Calculations on heavily arsenic-doped ZnO (P63mc, 6.25% of the zinc replaced, 2.6×10²¹ dopant atoms/cm³) (periodic array of neutral dopants, undoped r2SCAN lattice, site symmetry m, no SOC) with LAK on r²SCAN geometries (remark: not checked against measurements) yield a dopant scattering potential for electrons (rms matrix element times cell volume, between states 0.60 Å⁻¹ apart and 1.05 eV from the band edge) of 150 eV Å³.
With TASK on r²SCAN+rVV10 geometries, we obtain for oxygen-doped 2H-WSe2 (P63/mmc) at a doping level of 3.2×10²⁰ atoms/cm³ (1% Se-site substitution) (bulk layered compound, periodic impurities in the neutral charge state, lattice vectors from r2SCAN+rVV10 before doping, SOC off) (remark: not checked against measurements) a dopant scattering potential for electrons (rms matrix element times cell volume, between states 0.76 Å⁻¹ apart and 0.01 eV from the band edge) of 9 eV Å³.
With HSE06 on r²SCAN geometries, we obtain for substitutionally S-doped InAlP2 (P-4m2, 3.12% of P sites, 6.8×10²⁰ cm⁻³) (ordered alloy, periodically repeated neutral dopants, lattice constants fixed at the undoped r2SCAN values, no SOC) (remark: not checked against measurements) a dopant scattering potential for electrons (rms matrix element times cell volume, between states 1.11 Å⁻¹ apart and 0.14 eV from the band edge) of 77 eV Å³.
Calculations on In2O3 (Ia-3) with Se on 1.04% of the O sites (4.8×10²⁰ cm⁻³) (periodic array of neutral dopants, at the undoped r2SCAN lattice, no spin-orbit coupling) with LAK on r²SCAN geometries (remark: not checked against measurements) yield a dopant scattering potential for electrons (rms matrix element times cell volume, between states 0.54 Å⁻¹ apart and 0.99 eV from the band edge) of 13 eV Å³.